Compound	Case	Theory	Remark	Reaction energy [eV]	Reaction energy (to the product, at the best site found) [eV]
clean Ru(0001)	reaction WF4* → WF3* + F* (further dissociation; following WF6 → WF5* + F* and then WF5* → WF4* + F*; the grafted W is bonded to three Ru of the surface), A = 1.01 nm² per surface cell	RPBE//r2SCAN+rVV10	not checked against measurements	1.12	0.89